Calculated properties

r2SCAN gives InAsP2Se6 (space group P21) a volume of 27.6 Å³ per atom.
r2SCAN+D3(BJ) predicts that a 2D slab of BiSF (space group P3m1) (2 layers) has a cleavage energy of 0.52 J/m².